{"compound": "interstitial H in amorphous In-Sn oxide (In:Sn = 9:1)", "system": "153-atom sample no. 1, Fermi level at the conduction band minimum, against ½H2", "method": "DD-PBE0", "remark": "a learned potential made the glass; not checked against measurements; includes a lasting rearrangement of the glass", "formation energy of a hydroxyl with two nearby trapped electrons at the most stable site in charge state -1 [eV]": 0.40}
{"compound": "H_i in amorphous In2O3", "system": "180-atom supercell, sample 7, E_F at the CBM, referenced to ½H2", "method": "HISS", "remark": "a learned potential made the glass; not checked against measurements", "formation energy of the most favorable site in the +1 charge state [eV]": -1.13}
{"compound": "H at an interstitial site in amorphous In-Hf-Zn oxide (In:Hf:Zn = 3:1:2 at. ratio)", "system": "145-atom supercell, sample 5, E_F at the CBM, referenced to ½H2", "method": "HSE06 (relaxed in HSE06)", "remark": "a learned potential made the glass; not checked against measurements; includes a lasting rearrangement of the glass", "formation energy of a hydroxyl with two nearby trapped electrons at the most stable site in charge state -1 [eV]": -0.36}
{"compound": "H at an interstitial site in amorphous In-Ga-Mg oxide (In:Ga:Mg = 1:1:1 at. ratio)", "system": "154-atom supercell, sample 1, E_F at the CBM, referenced to ½H2", "method": "HSE", "remark": "a learned potential made the glass; not checked against measurements; corrected for the glass's own relaxation", "formation energy of the most favorable site in the +1 charge state [eV]": -0.86}
{"compound": "H interstitial in an amorphous Sn-Zn mixed oxide (Sn:Zn = 1:2 by moles of metal)", "system": "154-atom supercell, sample 2, E_F at the CBM, referenced to ½H2", "method": "HSE06 (relaxed in HSE06)", "remark": "a learned potential made the glass; not checked against measurements", "defect formation energy at the lowest-energy site (q = -1, only the hydride counted for q = -1) [eV]": 0.15, "formation energy of a hydroxyl with two nearby trapped electrons at the most stable site in charge state -1 [eV]": -0.64}
{"compound": "interstitial H in amorphous In-Si oxide (In:Si = 14:1)", "system": "152-atom sample no. 5, Fermi level at the conduction band minimum, against ½H2", "method": "HISS", "remark": "a learned potential made the glass; not checked against measurements; includes a lasting rearrangement of the glass", "formation energy of a hydroxyl with two nearby trapped electrons at the most stable site in charge state -1 [eV]": 0.16}
{"compound": "interstitial H in amorphous In-Hf oxide (In:Hf = 5:1)", "system": "155-atom sample no. 3, Fermi level at the conduction band minimum, against ½H2", "method": "HISS", "remark": "a learned potential made the glass; not checked against measurements; includes a lasting rearrangement of the glass", "formation energy of a hydroxyl with two nearby trapped electrons at the most stable site in charge state -1 [eV]": 0.06}
{"compound": "H at an interstitial site in amorphous In-Sn-Zn oxide (In:Sn:Zn = 1:1:1 at. ratio)", "system": "150-atom supercell, sample 3, E_F at the CBM, referenced to ½H2", "method": "HISS", "remark": "a learned potential made the glass; not checked against measurements; includes a lasting rearrangement of the glass", "formation energy of a hydroxyl with two nearby trapped electrons at the most stable site in charge state -1 [eV]": -0.97}
{"compound": "interstitial H in amorphous In-Sn oxide (In:Sn = 5:1)", "system": "155-atom sample no. 6, Fermi level at the conduction band minimum, against ½H2", "method": "DD-PBE0", "remark": "a learned potential made the glass; not checked against measurements", "formation energy of the most favorable site in the +1 charge state [eV]": -1.47, "defect formation energy at the lowest-energy site (q = -1, only the hydride counted for q = -1) [eV]": 1.09}
{"compound": "H at an interstitial site in amorphous In-Si-Zn oxide (In:Si:Zn = 3:1:2 at. ratio)", "system": "145-atom supercell, sample 5, E_F at the CBM, referenced to ½H2", "method": "DD-PBE0", "remark": "a learned potential made the glass; not checked against measurements", "formation energy of the most favorable site in the +1 charge state [eV]": -0.75, "defect formation energy at the lowest-energy site (q = -1, only the hydride counted for q = -1) [eV]": -0.07}
{"compound": "interstitial H in amorphous In-Sn-Zn oxide (In:Sn:Zn = 4:1:1)", "system": "150-atom sample no. 6, Fermi level at the conduction band minimum, against ½H2", "method": "HSE", "remark": "a learned potential made the glass; not checked against measurements", "formation energy of the most favorable site in the +1 charge state [eV]": -1.63, "defect formation energy at the lowest-energy site (q = -1, only the hydride counted for q = -1) [eV]": 1.41, "formation energy of a hydroxyl with two nearby trapped electrons at the most stable site in charge state -1 [eV]": 0.38}
{"compound": "interstitial H in amorphous In-Si oxide (In:Si = 5:1)", "system": "155-atom sample no. 4, Fermi level at the conduction band minimum, against ½H2", "method": "HSE", "remark": "a learned potential made the glass; not checked against measurements", "formation energy of the most favorable site in the +1 charge state [eV]": -1.28, "defect formation energy at the lowest-energy site (q = -1, only the hydride counted for q = -1) [eV]": 0.82}